{"formula": "a single Mg adatom on bare wurtzite ZnO(10-10)", "xc": "transition-state theory on HSE06//r²SCAN+rVV10 with r²SCAN+rVV10's prefactor", "remark": "the same calculation in r2SCAN+rVV10 missed its lab check on barriers; the adatom is metastable, as it's lower once it enters or rearranges the surface; only a scale, as the barrier is under 3 kT", "rate per path of hopping in the easiest direction (250 °C) [s⁻¹]": 4.1e+11, "rate per path of hopping in the easiest direction (400 °C) [s⁻¹]": 7.4e+11}
{"formula": "adsorbed SiH₂I₂ on NiSi(111) (mixed Ni/Si termination, I precoverage 5.2 nm⁻²)", "case": "slab cell with a surface area of 1.16 nm²", "xc": "rev-vdW-DF2", "remark": "it may split as it lands", "net Bader charge on the adsorbate [e]": -0.02, "work function change on adsorption [eV]": 0.19, "highest harmonic wavenumber of the adsorbate [cm-1]": 2191}
{"formula": "layer of (001)-oriented m-HfO₂ with an amorphous SiO₂ underlayer", "case": "Hf atom (bonded to 6 O at 2.10 to 2.60 Å and 1 Hf at 3.56 Å; 1.8 Å from the defect's centre; 6.4 Å into the monoclinic HfO2 from the other interface) at an O vacancy (charge -2; 5.9 Å into the monoclinic HfO2 from the interface) in a stack", "xc": "r²SCAN ΔSCF on HSE06 geometries", "remark": "atoms' shifts narrowly missed their lab check; one small model of the interface; the frozen core made Hf's shifts 21% too large in test molecules", "core-level Hf 4f binding-energy shift (relative to the mean line inside the monoclinic HfO2 without the defect) [eV]": -1.94}
{"formula": "ScAl", "sg": "Pm3̄m, No. 221", "case": "cadmium diffusion via vacancies, substituting for Al, as a complex with a vacant Al site", "xc": "PBEsol on r²SCAN geometries", "remark": "the same calculation in r2SCAN missed its lab check; the whole cell distorts, so it may depend on the cell's size; an upper bound", "activation energy of diffusion at a fixed vacancy concentration [eV]": 2.61}
{"formula": "gas-phase dissociative electron attachment e⁻ + CoCp(CO)(NCMe) → Co(CO)(NCMe)⁻ (rearranged) + Cp", "case": "NCMe: acetonitrile", "xc": "r²SCAN-D4//ωB97X-D3(BJ)", "remark": "not checked against measurements; the double hybrid and the other functionals disagree; a ground state's spin is unsure", "thermochemical threshold energy at 0 K [eV]": 2.05}
{"formula": "IrAl₃", "sg": "P6₃/mmc, No. 194", "case": "Na₃As-type crystal, [21̄1̄0] tensile test, cell otherwise free to relax", "xc": "RPBE", "remark": "past the first instability in r2SCAN", "true tensile stress (at 5% tensile strain) [GPa]": 5.72, "true tensile stress (at 7.5% tensile strain) [GPa]": 9.31, "true tensile stress (at 10% tensile strain) [GPa]": 12.5, "true tensile stress (at 12.5% tensile strain) [GPa]": 15.0, "true tensile stress (at 15% tensile strain) [GPa]": 16.9, "true tensile stress (at 17.5% tensile strain) [GPa]": 17.8}
{"formula": "H interstitial near the Si₃N₄/GaN(11̄00) interface", "case": "z = 4.6 Å into a-Si₃N₄ (z = 0 at interface 2), nearest bonded atoms 1 N at q = +1 and 1 Si at q = -1", "xc": "DFT-HSE06", "remark": "one site in one model; one charge is only metastable; this method missed its lab check", "transition level above valence band of GaN (+1/0) [eV]": 6.10, "transition level below conduction band of GaN (+1/0) [eV]": -2.89, "transition level above valence band of amorphous Si3N4 (+1/0) [eV]": 5.17, "transition level below conduction band of amorphous Si3N4 (+1/0) [eV]": -0.73, "transition level above valence band of GaN (+1/-1) [eV]": 3.85, "transition level below conduction band of GaN (+1/-1) [eV]": -0.64}
{"formula": "initially unpassivated platinum (111) surface with bromine adsorbed to an areal density of 5.0 atoms/nm²", "case": "reaction 1/2 Br2(g) → Br(surface), 0.80 nm² slab cell", "xc": "RPBE//r²SCAN+rVV10", "remark": "r2SCAN+rVV10 missed its lab check; r2SCAN+rVV10's magnetism here may be an artefact", "mean reaction energy (from 3.7 per nm² up to this coverage) [eV]": -0.71}
{"formula": "one Ga atom adsorbed on the (111) face of TiN terminated by NH in place of every atom of the next N plane", "xc": "transition-state theory on rev-vdW-DF2", "remark": "the same calculation in r2SCAN+rVV10 missed its lab check on barriers; an idealized termination; the prefactor is assumed, and may be tenfold off", "rate per path of hopping in the easiest direction (25 °C) [s⁻¹]": 1.4e+07, "rate per path of hopping in the easiest direction (100 °C) [s⁻¹]": 2.3e+08, "rate per path of hopping in the easiest direction (250 °C) [s⁻¹]": 6.5e+09, "rate per path of hopping in the easiest direction (400 °C) [s⁻¹]": 4.4e+10}
{"formula": "transition state of the gas-phase protolysis RuCp2 + CH3C(O)OH → Ru(CH3C(O)O)Cp + CpH", "case": "along the singlet reaction coordinate", "xc": "ωB97X-D3(BJ)", "magnitude of the imaginary frequency [cm-1]": 361, "total Hirshfeld charge on the first reactant's atoms [e]": 0.54}
{"formula": "Si₅₂N₅₆H₁₆ model of Si-rich a-SiN:H with 13% hydrogen content", "case": "reaction Si-H + HBr → Si-Br + H2 of one molecule with one Si-H bond, at one 1.5 Å bond picked for a low transition state and for a low product, with the attacked Si bonded to 1 H, 2 N and 1 Si, and the leaving H to 1 Si", "xc": "r²SCAN+rVV10", "remark": "this method missed its lab check on reaction energies; the glass is a bond-switching model", "reaction energy (from the free gas and the empty glass, with the by-product removed to the gas, negative if favourable) [eV]": -1.38}
{"formula": "wurtzite GaN", "sg": "P6₃mc, No. 186", "case": "lithium–magnesium defect pair (Li_Ga–Mg_Ga), overall spin moment 1 μB when the defect charge is 0, 2 μB when it is -1, metastable arrangement when it is -1", "xc": "HISS", "mass-weighted displacement ΔQ between the charge states (0/-1) [amu^½ Å]": 3.32, "largest displacement of an atom between the charge states (0/-1) [Å]": 0.33}
{"formula": "amorphous Ga-Zn oxide (Ga:Zn = 2:1)", "case": "O atom (neighbours Ga at 1.83 Å (which has 4 O), Ga at 1.89 Å (5 O), Zn at 1.94 Å (4 O)), defect-free, quenched sample 6, 1 eV broadening, energy scale calibrated to ZnO's measured peak", "xc": "r²SCAN with a full core hole", "remark": "not checked against measurements; a learned potential made the glass", "peak cross-section of the O K-edge absorption (1st of 2 peaks) [Mb]": 1.21, "peak cross-section of the O K-edge absorption (2nd of 2 peaks) [Mb]": 0.41}
{"formula": "amorphous SiO2 with 1.4 free OH per nm²", "case": "etch step (*O)2Si(OH)2 + H2O(g) → (*O)Si(OH)3 + *OH (H2O breaking the Si-O back bond; once the site has reacted with 1 H2O), at the Si that starts bonded to O at 1.61, O at 1.63, O at 1.63 and O at 1.64 Å, whose 1.61 Å bond breaks, 1.45 nm² cell", "xc": "transition-state theory on RPBE//r²SCAN+rVV10", "remark": "r2SCAN+rVV10 missed its lab check on barriers; one patch of a glass that a learned potential made; one site of one small amorphous model; the surface is metastable, as it has a lower form", "log10 of the rate of crossing the barrier in s⁻¹ (from the gas at 1 Torr, per free site, 25 °C)": -25.6, "log10 of the rate of crossing the barrier in s⁻¹ (from the gas at 1 Torr, per free site, 250 °C)": -14.0, "log10 of the rate of crossing the barrier in s⁻¹ (from the gas at 1 Torr, per free site, 600 °C)": -7.7}
{"formula": "amorphous HfO₂ slab bearing 6.7 OH per square nanometer of surface", "case": "band of the bend of OH bonded to two Hf (the 5th highest in wavenumber of 7 such; 2 modes per cell) at the reacting site after the step O-HfCl3* + H2O → O-HfCl2(OH)* + HCl (earlier: HfCl4 binds at O-H and loses Cl as HCl), 1.2 nm² per periodic cell", "xc": "DFT-PBEsol", "remark": "not checked against measurements; one small patch, and a learned potential made the glass; the product may have lower forms", "infrared intensity (per cell, field normal to the surface) [km/mol]": 120}
{"formula": "SiO₂/4H-SiC structure with polar interfaces", "case": "Si atom (bonded to 3 C at 1.90 to 1.91 Å and 1 Si at 2.59 Å; 2.8 Å from the defect's centre; 0.5 Å into the 4H-SiC from the interface at the Si face (0001) of 4H-SiC) at an O vacancy with added 2 H (charge +2; 1.2 Å into the amorphous SiO2 from the interface at the Si face (0001) of 4H-SiC) in a stack", "xc": "HSE06 ΔSCF", "remark": "atoms' shifts narrowly missed their lab check; one small model of the interface; the passivant doesn't stay bonded at the defect; the frozen core made Si's shifts 12% too large in test molecules", "core-level Si 2p binding-energy shift (relative to the same atom without the defect) [eV]": 0.63}
{"formula": "amorphous indium gallium oxide with an atomic In:Ga ratio of 1:1", "case": "Ga atom (neighbours O at 1.82, 1.83 and 1.86 Å; H at 1.60 Å; nearest metal Ga at 3.13 Å; 1.6 Å from the defect) at an O vacancy with one H 2.1 Å away (charge -1; as H on metal; the missing O was bonded to 3 Ga; the metals nearest to the vacant site are Ga at 1.7 Å, In at 1.7 Å, Ga at 2.7 Å, Ga at 3.3 Å and Ga at 3.4 Å)", "xc": "DFT-r2SCAN", "remark": "not checked against measurements; a learned potential made the glass; metals trap two of the electrons, and in HSE06 such forms are almost never as stable as charge +1; includes a lasting rearrangement of the glass; without the cell's charged background, about 0.2 eV higher per unit of positive charge; with the core hole its sign may differ", "initial-state Ga 1s binding-energy shift (relative to its element's mean in the defect-free film) [eV]": -0.16, "initial-state Ga 1s binding-energy shift (relative to the same atom without the defect) [eV]": -0.07}
{"formula": "a Ga vacancy near the interface of pseudomorphic Al0.25Ga0.75N on GaN(0001)", "case": "1.0 Å into the GaN from interface 1, the Ga face, (0001), of GaN against Al0.25Ga0.75N, at a site bonded to 4 N", "xc": "DFT-HSE06", "remark": "one site in one model; this method missed its lab check", "vertical level above valence band of GaN (charge -2 to -3) [eV]": 2.91, "relaxation energy after the vertical transition (charge -2 to -3) [eV]": 0.69, "vertical level above valence band of GaN (charge -3 to -2) [eV]": 1.68, "relaxation energy after the vertical transition (charge -3 to -2) [eV]": 0.53, "mass-weighted displacement ΔQ between the charge states (-2/-3) [amu^½ Å]": 1.8}
{"formula": "the fourth transition state in the aqueous cleavage of the Ge-N bond of GeF3-NH2 (a cluster model of the oxidised surface of a nitride of Ge) by HF", "case": "3 further explicit waters, etchant at 1 mol/L, associative path; at this point: Ge-N breaks and 3 H transfers", "xc": "ωB97M-V/SMD//B3LYP-D4", "Ge-N Wiberg bond order (bond to the leaving group)": 0.09, "intrinsic atomic orbital charge on the central Ge [e]": 1.89, "intrinsic atomic orbital charge on the leaving N [e]": -0.84}
{"formula": "o-phase Hf₀.₅Zr₀.₅O₂(100) on an amorphous SiO₂ layer", "case": "O atom (bonded to 2 Si at 1.69 to 1.73 Å, 1 Zr at 2.47 Å and 1 Hf at 2.82 Å; 2.5 Å from the defect's centre; 0.3 Å into the amorphous SiO2 from the interface) at an O vacancy (charge +2; 0.4 Å into the orthorhombic Hf0.5Zr0.5O2 from the interface) in a stack", "xc": "r²SCAN ΔSCF on HSE06 geometries", "remark": "atoms' shifts narrowly missed their lab check; one small model of the interface; the alloy is an ordered stand-in; includes this model's interface dipole", "core-level O 1s binding-energy shift (relative to the mean line inside the orthorhombic Hf0.5Zr0.5O2 without the defect) [eV]": 2.90}
{"formula": "BN", "sg": "F-43m", "case": "interstitial H, net spin 0 μB at charge +1 and 1 μB at charge 0", "xc": "DD-r²SCAN", "transition level above valence band (+1/0) [eV]": 4.30, "transition level below conduction band (+1/0) [eV]": 2.38}
{"formula": "diamond cubic Si", "sg": "Fd3̄m, No. 227", "case": "gold–manganese defect pair (Au_Si–Mnᵢ), charge -1, spin 5/2, about C3v symmetry, nucleus: Si with 4 Si at 2.36 to 2.44 Å and 1 Mn at 2.73 Å, 2.73 Å from the atom with the most spin, mean of 3 alike", "xc": "DD-PBE0 on HSE06 geometries", "remark": "sensitive to the k-mesh", "net spin on the atom (in its Voronoi cell) [electrons]": 0.037}
{"formula": "amorphous SiOₓ with x = 1.75 (modelled as Si40O70)", "case": "reaction Si-O + HCl → Si-Cl + H-O of one molecule with one Si-O bond, at one 1.65 Å bond picked for a low transition state, with the attacked Si bonded to 3 O and 1 Si, and the leaving O to 2 Si at an angle of 135° to the bond", "xc": "r²SCAN+rVV10", "remark": "the glass is a bond-switching model", "zero-point correction to the energy of the molecule beside the bond before it reacts (relative to the free gas and the empty glass) [eV]": 0.06, "zero-point correction to the reaction energy (from the free gas and the empty glass) [eV]": 0.15}
{"formula": "aqueous cleavage of the Ga-O bond of Ga(OH)2(H2O)-OZn(OH)(H2O)2 (a cluster model of an oxide of In, Ga, Zn or Sn, such as IGZO or ITO) by HF with H3O⁺", "case": "route starting with metal binding of the new group, in 1 M pre-associated etchant with 3 extra explicit solvent waters", "xc": "ωB97M-V/C-PCM//B3LYP-D4", "remark": "this method missed its lab check; the change with temperature is unreliable; the metal has fewer neighbors than in many solids, so may react far more easily than its film; the metal may hold too few waters; ωB97M-V's barriers on metals are below measured ones; forms with a further bridge, which can be much lower, were left out", "log10 of the Eyring rate per bond in s⁻¹ (80 °C, 1 mol/L of preassociated etchant)": 4.2}